* YCu2Sb2 (103) (#129): DFT (r2SCAN) surface energy 0.31 J/m²
* Ba3Zr2S7 (001) (#139): r2SCAN+rVV10 surface energy 0.47 J/m²
* TlDyS2 (0001) (#166): r2SCAN+rVV10 (remark: may be polar) surface energy 0.94 J/m²
* Ca2V3O8 (C2/m), (110) surface: r2SCAN+rVV10 surface energy 0.92 J/m²
* CdBeGe2N4 (100) (#82): DFT (r2SCAN) surface energy 1.78 J/m²
* Ti2GaGe3 (110) (#38): DFT (r2SCAN) surface energy 1.35 J/m²
* K6PdSn2 (R-3m), (01-18) surface: DFT (r2SCAN) (remark: perhaps lowered by a distortion) surface energy 0.29 J/m²
* Ag24NbSb7S32 (Cm), (110) surface: DFT (r2SCAN) surface energy 0.18 J/m²
* α-La2W2O9 (120): DFT (r2SCAN) surface energy 0.68 J/m²
* Ti2AlN (P63/mmc), (0001) surface: DFT (r2SCAN) surface energy 2.37 J/m²
* Y6FeBi2 (P-62m), (0001) surface: DFT (r2SCAN) surface energy 1.10 J/m²
* GeTe3 (012) (#1): r2SCAN+rVV10 surface energy 0.33 J/m²
* Li2ZnGeTe4 (112) (#82): r2SCAN+rVV10 surface energy 0.47 J/m²
* RaSn3O4 (10-10) (#190): DFT (r2SCAN) surface energy 0.37 J/m²
* Ba8Sr8HfTi15O48 (001) (#44): DFT (r2SCAN) surface energy 1.07 J/m²
* C2H4O2SeS (Pc), (012) surface: r2SCAN+rVV10 surface energy 0.22 J/m²
* orthorhombic perovskite lanthanum indate (121): r2SCAN+rVV10 surface energy 1.37 J/m²
* Na2CuF4 (10-1) (#14): DFT (r2SCAN) surface energy 0.40 J/m²
* MnP-type nickel monosilicide (011), without spin polarization: DFT (r2SCAN) surface energy 1.74 J/m²
* G-phase Sc6Co16Si7 (110): DFT (r2SCAN) surface energy 2.14 J/m²
* Pr2MgIr2 (Immm), (112) surface: DFT (r2SCAN) surface energy 1.07 J/m²
* Bi14MoO24 (-111) (#1): DFT (r2SCAN) surface energy 0.25 J/m²
* Nd3Dy (0001) (#194): r2SCAN+rVV10 surface energy 0.98 J/m²
* Ca3Ga2P4 (10-1) (#15): DFT (r2SCAN) surface energy 0.58 J/m²
* AgPb16Zr12Ti3O48 (101) (#1): DFT (r2SCAN) surface energy 0.83 J/m²
* Ti2FeRu4RhB2 (P2/m), (10-3) surface: DFT (r2SCAN) surface energy 2.83 J/m²
* Ca7Au3 (011) (#61): DFT (r2SCAN) surface energy 0.65 J/m²
* Ba3InO (210) (#221): DFT (r2SCAN) surface energy 0.51 J/m²
* Mo5C2 (11-1) (#15): DFT (r2SCAN) surface energy 2.90 J/m²
* LiBiS2 (R-3m), (10-14) surface: r2SCAN+rVV10 surface energy 0.41 J/m²
* FePd7 (110) (#225): DFT (r2SCAN) surface energy 1.77 J/m²
* Rb3Ca2F7 (001) (#136): DFT (r2SCAN) surface energy 0.23 J/m²